Simulation summary

Tl₂Cd₂GaTa₃O₁₄ (space group C2/m, no. 12) was studied in r2SCAN+rVV10, where its elastic shear modulus equals 75 GPa and its tensile modulus equals 196 GPa. Co7Ge2 (space group P-3m1) was studied in DFT-r2SCAN, where its elastic shear modulus equals 79 GPa and its tensile modulus equals 208 GPa. Within DFT-r2SCAN, ZnWN₂ (space group P6₃/mmc, no. 194) is found to have an elastic shear modulus of 126 GPa and a tensile modulus of 330 GPa. Within r2SCAN+rVV10, GdIn₇TeSe₁₉ (space group P1, no. 1) is found to have an elastic shear modulus of 9 GPa and a tensile modulus of 24 GPa. TaGa₂ (space group Cmcm, no. 63) was studied in DFT-r2SCAN, where its elastic shear modulus equals 97.4 GPa and its tensile modulus equals 241 GPa. CsHf₂Ge₂S₂ (space group I4/mmm, no. 139) was studied in r2SCAN+rVV10, where its elastic shear modulus equals 46 GPa and its tensile modulus equals 114 GPa. Within r2SCAN+U, GaCrO₃ (space group C2/c, no. 15) is found to have an elastic shear modulus of 81 GPa and a tensile modulus of 213 GPa. Within DFT-r2SCAN, Sc4Cr5WO24 (space group Cmm2) is found to have an elastic shear modulus of 19 GPa and a tensile modulus of 43 GPa. PbPtTe (space group P213) was studied in DFT-r2SCAN, where its elastic shear modulus equals 43 GPa and its tensile modulus equals 111 GPa. NiCrO2 (space group P21/m) was studied in DFT-r2SCAN, where its elastic shear modulus equals 62 GPa and its tensile modulus equals 167 GPa. Ca₃Dy₂Ge₃O₁₂ (space group Ia3̄d, no. 230) was studied in DFT-r2SCAN, where its elastic shear modulus equals 53 GPa and its tensile modulus equals 138 GPa. Ti₄CuO₂ (space group P6₃/mmc, no. 194) was studied in DFT-r2SCAN, where its elastic shear modulus equals 63 GPa and its tensile modulus equals 170 GPa. ZnAlCrO4 (space group P4122) was studied in DFT-r2SCAN, where its elastic shear modulus equals 95 GPa and its tensile modulus equals 246 GPa. Within r2SCAN+rVV10, HfZr₃O (space group Pm3̄m, no. 221) is found to have an elastic shear modulus of 75 GPa and a tensile modulus of 191 GPa. Within DFT-r2SCAN, Sc₄Hf₃O₁₂ (space group R3, no. 146) is found to have an elastic shear modulus of 85 GPa and a tensile modulus of 223 GPa. Sn₂O₂Br (space group I4/mmm, no. 139) was studied in r2SCAN+rVV10, where its elastic shear modulus equals 28 GPa and its tensile modulus equals 73 GPa. Within DFT-r2SCAN, Ti₄GeSi₃ (space group P2₁/m, no. 11) is found to have an elastic shear modulus of 99 GPa and a tensile modulus of 243 GPa. NiPd₂Pt₂ (space group I4/mmm, no. 139) was studied in DFT-r2SCAN, where its elastic shear modulus equals 83 GPa and its tensile modulus equals 220 GPa. Ni13Ir2O16 (space group R-3m) was studied in r2SCAN+U, where its elastic shear modulus equals 86 GPa and its tensile modulus equals 226 GPa. Within DFT-PBEsol, LaPtGe (space group I4₁md, no. 109) is found to have an elastic shear modulus of 31 GPa and a tensile modulus of 86 GPa. Within DFT-r2SCAN, Th₂ZrO₆ (space group C2/c, no. 15) is found to have an elastic shear modulus of 56 GPa and a tensile modulus of 149 GPa. Within DFT-r2SCAN, CsGaH3 (space group P-1) is found to have an elastic shear modulus of 4 GPa and a tensile modulus of 12 GPa. VNi12CuZn2 (space group P4/mmm) was studied in DFT-r2SCAN, where its elastic shear modulus equals 95 GPa and its tensile modulus equals 247 GPa. Within r2SCAN+rVV10, Rh₂InP₂ (space group I4/mmm, no. 139) is found to have an elastic shear modulus of 21 GPa and a tensile modulus of 57 GPa. Lu₂Mo₃O₁₂ (space group P4̄2₁m, no. 113) was studied in DFT-r2SCAN, where its elastic shear modulus equals 37 GPa and its tensile modulus equals 94 GPa. Within DFT-r2SCAN, MgTiPd₂ (space group Fm3̄m, no. 225) is found to have an elastic shear modulus of 43 GPa and a tensile modulus of 116 GPa. Within DFT-r2SCAN, NaV6O15 (space group P-1) is found to have an elastic shear modulus of 45 GPa and a tensile modulus of 115 GPa. CuPF₆ (space group R3̄, no. 148) was studied in r2SCAN+rVV10, where its elastic shear modulus equals 7 GPa and its tensile modulus equals 20 GPa. Within DFT-r2SCAN, Eu₂HfN₃ (space group P3̄m1, no. 164) is found to have an elastic shear modulus of 111 GPa and a tensile modulus of 269 GPa. Within DFT-r2SCAN, Lu2Tc3Ge (space group P63/mmc) is found to have an elastic shear modulus of 54 GPa and a tensile modulus of 147 GPa. Within DFT-r2SCAN, Ba2Nb4O7 (space group I4/mmm) is found to have an elastic shear modulus of 87 GPa and a tensile modulus of 221 GPa. Within r2SCAN+rVV10, ScZrCoNi₂ZnSb₃ (space group P3m1, no. 156) is found to have an elastic shear modulus of 59 GPa and a tensile modulus of 152 GPa.